Calculated properties

DFT-r2SCAN gives the Ca-Cu-Zn compound CaCu2Zn5 [Immm, orthorhombic] a theoretical band gap of 0.00 eV.
DFT-HSE06 predicts that calcium ruthenium phosphide (Ca2RuP4) [Pbca, orthorhombic] has a theoretical band gap of 1.00 eV.